TiSi2 (Cmcm), iodine trapped by the titanium vacancy, I next to 10 Si and 3 Ti, one Si atom moved from its own site to a site of Ti by DFT (r2SCAN) -> minimum I-Si distance 2.70 Å, minimum I-Ti distance 2.71 Å, off-centre distance of iodine from the closest ideal silicon site (vacated) 0.08 Å